Simulation summary

Within r2SCAN+rVV10, a trigonal La2O3 (0001)/hexagonal WN (10-10) junction (remark: this method missed its lab check) is found to have a bulk-crystal DC dielectric constant of the film material in the thickness direction of 24.9 and an ion-clamped dielectric constant of the film's bulk crystal perpendicular to the film plane of 4.42.